Calculated properties

Si0.25Ge0.75/Si0.65625Ge0.21875Sn0.125 on Si0.25Ge0.75(110)
functional: HSE06 + spin-orbit coupling
electron barrier from the first layer into the second: -0.292 eV
hole barrier from the first layer into the second: 0.113 eV
calculated first layer's gap: 0.943 eV
calculated second layer's gap: 0.764 eV

chalcopyrite AgGaTe2
functional: r2SCAN meta-GGA
bulk modulus: 46 GPa
expt.: bulk modulus = 35.7 GPa (chalcopyrite)

molybdenum disilicide (101) (I4/mmm) on top of sodium nitrate (0001) (R-3c)
functional: r2SCAN+rVV10
remark: this method failed a lab check: work of separation
work of separation: 1.43 J/m²

NiBr2 homobilayer
functional: r2SCAN+rVV10
work of separation: 0.220 J/m²
shear stiffness: 10.5 GPa/nm
gap between the layers' outermost nuclei: 3.30 Å

tantalum nitride (110)/single-layer α-In2Se3 (tetrahedral indium down)
functional: r2SCAN+rVV10
remark: the sheet didn't stay whole
unrelaxed work of separation: 4.43 J/m²
spacing: 2.07 Å
work function of the contact: 4.31 eV
change of vacuum level on adding the sheet: 1.14 eV

P-3m1 MgI2(0001) on P63mc CdS(11-20), fit 3
functional: r2SCAN+rVV10
work of separation: 0.181 J/m²
shortest distance across: 3.63 Å
interface dipole: -0.197 eV

Fm-3m Co2MnSi(110) on P42/mnm MnO2(110)
functional: r2SCAN+rVV10
shortest distance across: 1.69 Å
interface dipole: -2.29 eV

lead telluride (110) (Fm-3m)/praseodymium(III) oxide (110) (Ia-3) stack
functional: r2SCAN+rVV10 with HSE06 band edges
remark: 4f levels left out
valence offset (film less substrate): 2.11 eV
conduction offset (film less substrate): -2.55 eV

rhodium (110) (Fm-3m) on top of Pd5B2 (100) (C2/c)
functional: r2SCAN+rVV10
work of separation: 4.15 J/m²
shortest distance across: 2.04 Å
contact potential: -0.365 eV

aluminum oxychloride/W0.25Mo0.75Se2 van der Waals heterostructure
functional: r2SCAN+rVV10 with HSE06 band edges
remark: this method failed a lab check: barrier for holes
hole barrier from the lower sheet into the upper: 3.38 eV

trigonal BaMg5Bi4 (P-3m1)
functional: r2SCAN meta-GGA
energy given off on taking up solid Mg: 0.00 eV per Mg atom
mass that the first step takes up as Mg: 0.0 %

YGa2 (0001) (P6/mmm) on top of iron platinum (100) (P4/mmm), fit 2
functional: r2SCAN+rVV10
work of separation: 4.43 J/m²
shortest distance across: 2.80 Å
contact potential: -1.11 eV